## defect complex V_O + 2 H near the heterointerface of an amorphous La2O3 film on amorphous SiO2, 1.6 Å from interface 1 on the amorphous SiO2 side
TASK results
remark: one site in one model; shallow levels aren't counted; the passivant doesn't stay bonded at the defect; the defect moves or rebonds away from this site; its depth differs with its charge
lowest-formation-energy charge state with the Fermi level at the valence band edge of amorphous La2O3: 4 e
stable charge state with the Fermi level at the conduction band minimum of a-La2O3: 0.00 e